{"compound": "V-Ni-Al compound VNi₃Al₂", "space_group": "P4/mmm", "method": "r²SCAN", "unscreened Drude plasma energy [eV]": 3.98, "minimum unscreened plasma energy over polarizations [eV]": 3.30, "lowest bulk plasmon energy [eV]": 17.78, "solar absorptance of an opaque sample [%]": 44, "T_lum (film thickness 10 nm) [%]": 28, "spectral extent of optical hyperbolicity [eV]": 0.00}
{"compound": "Cs₃RbAg₂P₂ (cesium rubidium silver phosphide)", "space_group": "Pm", "method": "r2SCAN+rVV10 shifted to the HSE06 gap", "refractive index n (λ → ∞)": 2.54, "high-frequency dielectric constant ε∞": 6.45, "refractive index at a wavelength of 589 nm": 3.12, "birefringence in the long-wavelength limit": 0.317, "Δn at 589 nm": 0.870, "E_onset (direct absorption, α = 1/μm) [eV]": 1.84}
{"compound": "ZnH₂P₂O₇", "space_group": "C2/c", "method": "r²SCAN", "shortest H–O distance [Å]": 1.01, "shortest P–O distance [Å]": 1.48, "shortest Zn–O distance [Å]": 1.98}
{"compound": "Yb-Cu-Bi compound YbCuBi", "space_group": "P6₃/mmc", "method": "r²SCAN", "partial DOS of Yb 5d states at EF per eV and Yb atom": 0.15, "partial DOS of Yb 4f states at EF per eV and Yb atom": 0.41, "partial DOS of Cu 3d states at EF per eV and Cu atom": 0.027, "partial DOS of Bi 6s states at EF per eV and Bi atom": 0.008, "partial DOS of Bi 6p states at EF per eV and Bi atom": 0.087}
{"compound": "Ag9GaAl2", "space_group": "P4/mmm", "method": "r²SCAN", "nearest-neighbour spacing d(Ag–Ag) [Å]": 2.85, "shortest Ag–Al distance [Å]": 2.86, "shortest Ag–Ga distance [Å]": 2.88}
{"compound": "SrCeAg2Br8", "space_group": "P-1", "method": "HSE06", "computed direct gap Eg^dir [eV]": 1.52, "computed band gap in the presence of spin-orbit coupling [eV]": 1.45}
{"compound": "Hf-Fe-Zn compound Hf₄Fe₃Zn", "space_group": "P4/mmm", "method": "r²SCAN", "saturation magnetization [T]": 0.045, "spin polarization of the density of states at the Fermi level [%]": 17}
{"compound": "Sn₄AsTe₇", "space_group": "P-3m1", "method": "r2SCAN+rVV10", "volume-normalized absorption cross section of a small nanosphere in water (400–700 nm) [μm²/μm³]": 11, "volume-normalized absorption cross section of a small nanosphere in water (700–1350 nm) [μm²/μm³]": 3.9}